Computed values

crystal, symmetry, system, theory, remark, result
antipolar orthorhombic (Pbca) Hf0.5Zr0.5O2 doped with 3.12 cat.% Ge, -, "zero stress, one Zr16Hf15GeO64 special quasirandom structure (SQS)", LDA, not checked against measurements, relative energy (polar Pca2_1 phase = 0) -5.5 meV per formula unit
Mg substituting for one Al atom at a depth of 5.5 Å in Al-terminated γ-TiAl(110), -, indices given with respect to the four-atom unit cell, BEEF-vdW on rescaled rev-vdW-DF2 geometries, the same calculation in rev-vdW-DF2 missed its lab check on pure metals, energy to replace one aluminum atom with magnesium using the elemental solids as reservoirs 1.37 eV
H loss from HCN* to give CN* and H* on the Si-terminated (10-11) facet of hexagonal-phase MoSi2, -, -, harmonic transition-state theory on RPBE//rev-vdW-DF2, "the surface itself rearranges; no saddle, as the path falls straight to the products", "log10 k_fwd (s⁻¹) at 200 °C 4.7; log10 k_fwd (s⁻¹) at 300 °C 6.5; log10 k_fwd (s⁻¹) at 400 °C 7.8; log10 of the backward rate constant in site⁻¹ s⁻¹ at 300 °C and unit coverages 6.0; log10 γ at 300 °C, γ = reaction probability per gas-surface collision -1.5"
gas-phase ligand-exchange reaction MoOCl4 + Al(CH3)3 → MoO(CH3)Cl3 + Al(CH3)2Cl, -, -, transition-state theory with Eckart tunneling on ωB97M-V//ωB97X-D3(BJ), "not checked against measurements; overstated, as the saddle lies below the reactants", "log10 per-collision reaction probability (HPL, 100 °C) -1.2; log10 per-collision reaction probability (HPL, 200 °C) -2.3; log10 per-collision reaction probability (HPL, 300 °C) -2.9; log10 per-collision reaction probability (HPL, 400 °C) -3.3"
gas-phase dissociative ionization e⁻ + CoCl2(OMe2) → CoCl(OMe2) + Cl⁺ + 2 e⁻, -, -, PBE0-D3(BJ)//ωB97X-D3(BJ), not checked against measurements, thermochemical threshold at 0 K 16.84 eV
"hydroxylated α-Al2O3(0001), with 15.3 bridging OH per nm²", -, "surface O atom (bonded to 2 Al, and to Si of the adsorbate; accepting an H bond from O; 0.1 Å above the adsorbate-free surface's top heavy atom) beside the adsorbed product of the step O-H* + SiH2Cl2 → O-SiH2Cl* + HCl, coverage 0.73 per nm²", r2SCAN ΔSCF on r2SCAN+rVV10 geometries, "its lab check passed, but had no case like this; the product may have lower forms", oxygen 1s ionisation energy referred to the adsorbate-free surface's vacuum level after calibration against a single measured line 535.50 eV; E_B(O 1s) − E_B(substrate O 1s) 1.26 eV; O 1s initial-state shift vs. the substrate line 0.95 eV; O 1s final-state shift vs. the substrate line 0.31 eV
SiC, P6_3mc, "Ga_Si at a triple Shockley stacking fault (3SSF) of type (5,3) on (0001), 4H, Zhdanov sequence towards the Si face, q = -1", r2SCAN (VASP), not checked against measurements; uncertain by about 0.01 eV from the potential step across the fault, "segregation energy (on the site nearest the fault plane, negative if bound, from the bulk's hexagonal site, from the side of the polar fault on which the guest's energy is lower) 0.139 eV; segregation energy (on the lowest site near the fault, negative if bound, from the bulk's hexagonal site, from the side of the polar fault on which the guest's energy is lower) 0.065 eV"
reaction cyclo[C(CH2CH3)CH2CH2CH2CH2]* → cyclo[C(CH2CH3)CH2CH2CH2CH]* + H* on Ni/Si-terminated NiSi(010) (axes b < a < c), -, -, optB88-vdW//rev-vdW-DF2, not checked against measurements, ΔE_rxn (species adsorbed separately) -0.57 eV
removal of one bromine atom from an isolated TaCl2Br molecule to leave TaCl2, -, -, CCSD(T)//ωB97X-D3(BJ), not checked against measurements; a ground state's spin is unsure, bond dissociation energy D_0 3.98 eV
InAl7N8, Cm, "Be on Al's site, an ordered alloy, on the 4b site with 4 N neighbours at a mean 1.89 Å", r2SCAN, -, Bader charge of the Be atom in charge state -1 1.73 e
bare Mo(110) surface, -, "reaction MoO2Cl2 → MoO2Cl* + Cl* at a full inhibitor layer of C6H6 (bound by C6H6 → C6H5* + ½ H2; 2.6 per nm²), less one molecule per cell,, simulation cell cross-section 1.54 nm²", rev-vdW-DF2//r2SCAN+rVV10, not checked against measurements, "ΔE, separated reactants → adsorbed products -4.94 eV"
"Si(111), with one H on each top Si atom", -, "Ru atom (bonded to 4 O) of intact adsorbed RuO4, coverage 0.87 per nm²", PBEsol ΔSCF on r2SCAN+rVV10 geometries, "its lab check passed, but had no case like this; its calibration, in a metal, may not carry over; at best metastable, as a reacted form is lower; a bond of the surface opens; less sure, as electrons probably drifted into a level that the hole pulls down; functionals disagree widely; less sure for a transition metal in a compound", ruthenium 3d5/2 ionisation energy referred to the adsorbate-free surface's vacuum level after calibration against a single measured line 287.93 eV